First-principles data

triclinic KAsClF3 in P-1, no. 2 | r2SCAN | distance between the nearest arsenic and fluorine atoms 1.76 angstrom | distance between the nearest potassium and fluorine atoms 2.74 angstrom | distance between the nearest arsenic and chlorine atoms 2.84 angstrom
CsRbAsH in Cm | r2SCAN+rVV10 | enthalpy of formation -0.44 eV atom⁻¹
trigonal YCa2Se3 in P-3m1, no. 164 | r2SCAN+rVV10 | volume 24.8 A^3/atom
tetragonal RuNiNb6 in I4/mmm, no. 139 | r2SCAN | electric field gradient V_zz at Ni -3.58 ×10²¹ V/m² | η_Q(Ni) 0.00 | modulus of the nickel nuclear quadrupole coupling e²Qq/h 14.0 MHz | highest ν_NQR(Ni) 7.00 MHz | electric field gradient V_zz at Ru -12.2 ×10²¹ V/m² | η_Q(Ru) 0.00
hexagonal Al9Ir2Sr in P6/mmm, no. 191 | r2SCAN | avg. Im ε_inter for λ from 800 to 2500 nm 12
CsNaThCl6 in P-31c | r2SCAN+rVV10 | enthalpy of formation -2.42 eV atom⁻¹
cubic Zr2PdS4 in Fd-3m, no. 227 | r2SCAN | η_Q(S) 0.00 | modulus of the sulfur nuclear quadrupole coupling e²Qq/h 4.04 MHz | highest ν_NQR(S) 2.02 MHz
tetragonal Ni9Zr2Mg in P4/mmm, no. 123 | r2SCAN | Fermi-level density of states 0.39 per eV per atom